{"compound": "gallium nitride (GaN)", "system": "Ni in an interstitial position, spin state with total moment 1 μB for defect charge +1 and 0 μB for defect charge 0", "method": "r2SCAN + one-dimensional multiphonon theory with HSE06 coupling", "remark": "other routes probably dominate; such values missed their lab check badly, and real capture can be far faster", "direct nonradiative multiphonon electron capture cross section at T = 300 K, initial charge state +1 [cm²]": 1.3e-15}
{"compound": "HZO (HfZrO4)", "space_group": "Pc", "system": "W atom occupying a Hf lattice site, spin state with total moment 2 μB for defect charge -2 and 1 μB for defect charge -3", "method": "HSE06 + one-dimensional multiphonon theory", "remark": "one charge is never the lowest (negative U); such values missed their lab check badly, and real capture can be far faster", "direct nonradiative multiphonon electron capture cross section at T = 300 K, initial charge state -2 [cm²]": 2.3e-19, "direct nonradiative multiphonon electron capture cross section at T = 150 K, initial charge state -2 [cm²]": 3.8e-22, "direct nonradiative multiphonon electron capture cross section at T = 450 K, initial charge state -2 [cm²]": 3.3e-18, "direct multiphonon rate coefficient for electron capture at T = 300 K into the defect with initial charge q = -2 [cm³/s]": 2e-12, "apparent activation energy for thermally activated electron capture, from σn(T) near 300 K, capture at charge -2 [eV]": 0.20}
{"compound": "InGaZnO4", "space_group": "P2/m", "system": "Ga on Zn's site next to a vacancy of O, with its cations ordered, on the O site with 3 In + 1 Zn neighbours at a mean 2.12 Å, net spin 0 μB at charge +3 and 1 μB at charge +2", "method": "r2SCAN + one-dimensional multiphonon theory with HSE06 coupling", "remark": "one charge is never the lowest (negative U); the pair isn't bound at some charges; from an extrapolated curve; near or past the s-wave limit, so it only shows fast capture; such values missed their lab check badly, and real capture can be far faster", "direct nonradiative multiphonon electron capture cross section at T = 300 K, initial charge state +3 [cm²]": 5.2e-12}
{"compound": "monoclinic hafnium oxide", "space_group": "P21/c", "system": "B in an interstitial position, total magnetic moment 1 μB for q = -2 and 0 μB for q = -3, metastable configuration at q = -3", "method": "r2SCAN + one-dimensional multiphonon theory with HSE06 coupling", "remark": "one charge is never the lowest (negative U); such values missed their lab check badly, and real capture can be far faster", "direct nonradiative multiphonon electron capture cross section at T = 300 K, initial charge state -2 [cm²]": 1e-19}
{"compound": "beta-silicon nitride", "space_group": "P63/m", "system": "N vacancy complexed with a Si-on-N antisite defect, 3-fold Si-coordinated N site (mean distance 1.73 Å) and 3-fold Si-coordinated N site (mean distance 1.74 Å), total magnetic moment 1 μB for q = +1 and 0 μB for q = 0, metastable configuration for q = 0", "method": "HISS + one-dimensional multiphonon theory with HSE06 coupling", "remark": "from an extrapolated curve; such values missed their lab check badly, and real capture can be far faster", "σp(T = 300 K) for direct multiphonon capture of a hole at a defect of charge 0 [cm²]": 1.6e-19}
{"compound": "4H-silicon carbide", "system": "C vacancy complexed with an As atom occupying a Si lattice site, hh configuration (C at an h site, Si at an h site), magnetic moment 0 μB in charge state +1 and 1 μB in charge state 0", "method": "DD-r2SCAN + one-dimensional multiphonon theory with HSE06 coupling", "remark": "the carrier changes its orbital on the way; other routes probably dominate; such values missed their lab check badly, and real capture can be far faster", "σp(T = 300 K) for direct multiphonon capture of a hole at a defect of charge 0 [cm²]": 1.2e-24}
{"compound": "silicon (Si)", "system": "substitutional Pt impurity complexed with a substitutional Ga impurity, spin state with total moment 0 μB for defect charge +1 and 1 μB for defect charge 0", "method": "DD-r2SCAN + one-dimensional multiphonon theory with HSE06 coupling", "remark": "from an extrapolated curve; such values missed their lab check badly, and real capture can be far faster", "σp(T = 300 K) for direct multiphonon capture of a hole at a defect of charge 0 [cm²]": 2.4e-17}
{"compound": "monoclinic zirconia", "system": "W atom occupying a Zr lattice site, spin state with total moment 2 μB for defect charge 0 and 3 μB for defect charge -1", "method": "HISS + one-dimensional multiphonon theory with HSE06 coupling", "remark": "from an extrapolated curve; other routes probably dominate; such values missed their lab check badly, and real capture can be far faster", "direct nonradiative multiphonon electron capture cross section at T = 300 K, initial charge state 0 [cm²]": 1.4e-17}
{"compound": "monoclinic gallium oxide", "system": "O vacancy, O sublattice position coordinated by 3 Ga atoms, mean separation 1.91 Å, total spin magnetization 1 μB (charge state +1), 0 μB (charge state 0), metastable state of the 0 defect", "method": "HSE06 + one-dimensional multiphonon theory", "remark": "one charge is never the lowest (negative U); from an extrapolated curve; near or past the s-wave limit, so it only shows fast capture; such values missed their lab check badly, and real capture can be far faster", "direct nonradiative multiphonon electron capture cross section at T = 300 K, initial charge state +1 [cm²]": 1.8e-12, "direct nonradiative multiphonon electron capture cross section at T = 150 K, initial charge state +1 [cm²]": 3.4e-12, "direct nonradiative multiphonon electron capture cross section at T = 450 K, initial charge state +1 [cm²]": 1.2e-12, "direct multiphonon rate coefficient for electron capture at T = 300 K into the defect with initial charge q = +1 [cm³/s]": 4.1e-05, "apparent activation energy for thermally activated electron capture, from σn(T) near 300 K, capture at charge +1 [eV]": -0.02}
{"compound": "sinoite (disilicon dinitride oxide)", "system": "Zn atom occupying a Si lattice site, total magnetic moment 2 μB for q = 0 and 1 μB for q = -1, metastable configuration at q = -1", "method": "HSE06 + one-dimensional multiphonon theory", "remark": "the carrier changes its orbital on the way; from an extrapolated curve; near or past the s-wave limit, so it only shows fast capture; such values missed their lab check badly, and real capture can be far faster", "σp(T = 300 K) for direct multiphonon capture of a hole at a defect of charge -1 [cm²]": 3.8e-14, "σp(T = 150 K) for direct multiphonon capture of a hole at a defect of charge -1 [cm²]": 5.9e-14, "σp(T = 450 K) for direct multiphonon capture of a hole at a defect of charge -1 [cm²]": 3.4e-14, "nonradiative hole capture coefficient at 300 K, direct multiphonon emission, for a centre initially in charge state -1 [cm³/s]": 2.9e-07, "apparent activation energy Eσ for hole capture at charge -1, from the cross-section near 300 K [eV]": -0.01}
{"compound": "quartz (silica)", "space_group": "P3221", "system": "Zr atom occupying a Si lattice site, spin state with total moment 0 μB for defect charge 0 and 1 μB for defect charge -1", "method": "DD-r2SCAN + one-dimensional multiphonon theory with HSE06 coupling", "remark": "the same atoms are lower as another defect; from an extrapolated curve; such values missed their lab check badly, and real capture can be far faster", "direct nonradiative multiphonon electron capture cross section at T = 300 K, initial charge state 0 [cm²]": 4.9e-14}
{"compound": "alpha-Al2O3", "space_group": "R-3c", "system": "Ca on Al's site, net spin 3 μB at charge +2 and 2 μB at charge +1", "method": "HSE06 + one-dimensional multiphonon theory", "remark": "the spin is unsure; the carrier changes its orbital on the way; such values missed their lab check badly, and real capture can be far faster", "σp(T = 300 K) for direct multiphonon capture of a hole at a defect of charge +1 [cm²]": 3e-21, "σp(T = 150 K) for direct multiphonon capture of a hole at a defect of charge +1 [cm²]": 8.7e-23, "σp(T = 450 K) for direct multiphonon capture of a hole at a defect of charge +1 [cm²]": 2.8e-20, "nonradiative hole capture coefficient at 300 K, direct multiphonon emission, for a centre initially in charge state +1 [cm³/s]": 2.4e-14, "apparent activation energy Eσ for hole capture at charge +1, from the cross-section near 300 K [eV]": 0.15}
{"compound": "CuAu-type InGaAs2", "system": "As-on-In antisite defect, spin state with total moment 0 μB for defect charge +2 and 1 μB for defect charge +1", "method": "DD-r2SCAN + one-dimensional multiphonon theory with HSE06 coupling", "remark": "depends on where the coupling is taken; such values missed their lab check badly, and real capture can be far faster", "σp(T = 300 K) for direct multiphonon capture of a hole at a defect of charge +1 [cm²]": 1.2e-17}
{"compound": "zincblende SiGe", "system": "Si vacancy, atomically ordered alloy, net magnetization 3 μB/cell (q = -1), 2 μB/cell (q = -2)", "method": "DD-r2SCAN + one-dimensional multiphonon theory with HSE06 coupling", "remark": "the spin is unsure; the carrier changes its orbital on the way; from an extrapolated curve; such values missed their lab check badly, and real capture can be far faster", "direct nonradiative multiphonon electron capture cross section at T = 300 K, initial charge state -1 [cm²]": 2.3e-16}
{"compound": "gallium arsenide (GaAs)", "system": "As vacancy complexed with a Si atom occupying a Ga lattice site, spin state with total moment 1 μB for defect charge +1 and 0 μB for defect charge 0", "method": "DD-r2SCAN + one-dimensional multiphonon theory with HSE06 coupling", "remark": "one charge is never the lowest (negative U); from an extrapolated curve; other routes probably dominate; such values missed their lab check badly, and real capture can be far faster", "direct nonradiative multiphonon electron capture cross section at T = 300 K, initial charge state +1 [cm²]": 1.8e-20}
{"compound": "bixbyite indium oxide", "system": "S atom occupying an O lattice site, spin state with total moment 1 μB for defect charge +1 and 0 μB for defect charge 0", "method": "DD-r2SCAN + one-dimensional multiphonon theory with HSE06 coupling", "remark": "one charge is never the lowest (negative U); the host also self-traps holes; from an extrapolated curve; such values missed their lab check badly, and real capture can be far faster", "σp(T = 300 K) for direct multiphonon capture of a hole at a defect of charge 0 [cm²]": 1.2e-16}
{"compound": "wurtzite ZnO", "space_group": "P63mc", "system": "vacancy of O next to interstitial H, net spin 0 μB at charge +3 and 1 μB at charge +2, in a metastable form at charge +3", "method": "DD-r2SCAN + one-dimensional multiphonon theory with HSE06 coupling", "remark": "one charge is never the lowest (negative U); the pair isn't bound at some charges; one vibration describes it poorly; from an extrapolated curve; near or past the s-wave limit, so it only shows fast capture; such values missed their lab check badly, and real capture can be far faster", "direct nonradiative multiphonon electron capture cross section at T = 300 K, initial charge state +3 [cm²]": 1.8e-12}